DFT results

[HSE06] O vacancy with added 2 H near the interface of nitrided SiO2 on the polar faces of 4H-SiC, 0.9 Å into the amorphous SiO2 from interface 1, the Si face, (0001), of 4H-SiC against nitrided SiO2 (remark: one site in one model; shallow levels aren't counted): lowest-formation-energy charge state with the Fermi level at the valence band edge of 4H-SiC = 2 e, most stable charge state when EF lies at the CBM of 4H-SiC = 0.00 e